| Compound | System | Method | Remark | 298 K reaction enthalpy [eV] |
|---|---|---|---|---|
| the reaction MoOCl4(g) + 5 BH3(g) → Mo(s) + 4 BH2Cl(g) + BH2OH(g) + 2 H2(g) | - | ωB97M(2) with measured sublimation enthalpies | the same calculation in ωB97M-V missed its lab check | -5.33 |
| reaction Ru(acac)3(g) + 3/4 AlH3(N(CH3)3)(g) → Ru(s) + 3/4 AlH3(g) + Hacac(g) + 19/4 C2H4(g) + 2 CO2(g) + 3/4 HCN(g) | Hacac: acetylacetone (enol), acac: acetylacetonate | ωB97M(2) with measured sublimation enthalpies | the same calculation in ωB97M-V missed its lab check | 4.08 |